Calculated properties

Ca2NiPtGa in Imm2
functional: r2SCAN
maximum first-shell bond length around calcium: 3.558 Å

Ca2 Mg1 N2 in C2/m, monoclinic, under biaxial strain of -0.5% in the (001) plane
functional: HSE06
maximum first-shell bond length around calcium: 3.036 Å
out-of-plane strain normal to (001): 0.368 %

Ca2SnO4 in Pbam
functional: HSE06
maximum first-shell bond length around calcium: 2.786 Å

Ca2 Mo1 O5 in C2, monoclinic, pressurized to 9 GPa
functional: HSE06
maximum first-shell bond length around calcium: 2.521 Å
relative volume variation: -9.314 %

Ca4 S1 Se3 in Cmmm, orthorhombic, under biaxial strain of -2.4% in the (001) plane
functional: r2SCAN
maximum first-shell bond length around calcium: 2.957 Å
out-of-plane strain normal to (001): 1.503 %

Ca1 Ge4 O9 in C2, monoclinic, under biaxial strain of -1% in the (010) plane
functional: r2SCAN
maximum first-shell bond length around calcium: 2.580 Å
out-of-plane strain normal to (010): 0.953 %

Ca2 N2 S1 in C2/c, monoclinic, +0.8% strain applied along the [010] axis
functional: r2SCAN
maximum first-shell bond length around calcium: 2.918 Å
average lateral strain: -0.169 %

Br1 Ca1 I2 K1 in P1, triclinic, under biaxial strain of +2% in the (001) plane
functional: r2SCAN
maximum first-shell bond length around calcium: 3.224 Å
out-of-plane strain normal to (001): -2.179 %

Ca1 Sb4 Sr1 in P1̄, triclinic, under biaxial strain of -1% in the (001) plane
functional: r2SCAN
maximum first-shell bond length around calcium: 4.200 Å
out-of-plane strain normal to (001): 0.882 %

Ca5 Nb1 O6 in C2/m, monoclinic, +2.4% strain applied along the [100] axis
functional: PBEsol
maximum first-shell bond length around calcium: 2.474 Å
average lateral strain: -0.583 %

Ba1 Ca1 Cs2 Se4 Zn1 in Cm, monoclinic, under biaxial strain of +1% in the (010) plane
functional: r2SCAN
maximum first-shell bond length around calcium: 2.797 Å
out-of-plane strain normal to (010): -0.591 %

As1 Ca4 P11 in P1, triclinic, under biaxial strain of +1% in the (100) plane
functional: r2SCAN
maximum first-shell bond length around calcium: 3.990 Å
out-of-plane strain normal to (100): -0.573 %

Ca3SiO in Imma, -1% biaxial strain in the (001) plane
functional: HSE06
maximum first-shell bond length around calcium: 2.354 Å
out-of-plane strain normal to (001): 0.481 %